Calculations on the Y_Si defect in α-quartz SiO2 (charge +1, spin 1, about C1 symmetry, nucleus: O with 1 Si at 1.59 Å and 1 Y at 2.06 Å, 2.59 Å from the atom with the most spin) with DD-PBE0 on HSE06 geometries (remark: a lower, rearranged state exists) yield an a_iso(¹⁷O) of -16.8 MHz, a uniaxial hyperfine constant b of the oxygen-17 nucleus (A∥ = a + 2b) of -3.00 MHz, a nuclear quadrupole coupling constant of ¹⁷O of -2.67 MHz and a Voronoi atomic spin population ρ of 0.034 electrons.
With PBEsol on HSE06 geometries, we obtain for the Va_O defect in baddeleyite-type HfO2 (charge +1, spin 1/2, on the O site with 3 Hf at a mean 2.08 Å, about C1 symmetry, nucleus: O with 3 Hf at 2.05 to 2.11 Å, 3.65 Å from the atom with the most spin) an a_iso(¹⁷O) of -9.13 MHz, a uniaxial hyperfine constant b of the oxygen-17 nucleus (A∥ = a + 2b) of -2.66 MHz, a nuclear quadrupole coupling constant of ¹⁷O of 0.72 MHz and a Voronoi atomic spin population ρ of 0.042 electrons.